| crystal | case | functional | remark | standard deviation of the complete electron paramagnetic resonance line shape from hyperfine coupling to indium, gallium and hydrogen nuclei [mT] | standard deviation σ of the entire In, Ga and H hyperfine pattern in ESR after removing the nucleus with the largest contribution [mT] | normalized participation ratio of the spin density (~170-atom cell) |
|---|---|---|---|---|---|---|
| amorphous InGaZnO4 | O vacancy holding one H (charge 0; as H on metal; the missing O was bonded to 2 Ga and 1 Zn; nearest metals Ga at 1.9 Å, Zn at 2.5 Å, Ga at 2.9 Å, Ga at 3.0 Å and In at 3.6 Å) | r2SCAN | not checked against measurements; a learned potential made the glass; this form is never the stable one in HSE06 | 85.4 | 6.1 | 0.035 |